Simulation summary

According to DFT (r2SCAN), Li4In3Ga (space group P4/mmm) (on the lattice of Mg4In3Ga) has a near-Fermi-level density of states (DOS, window half-width ≈ 0.2 eV) of 0.327 states/eV per atom.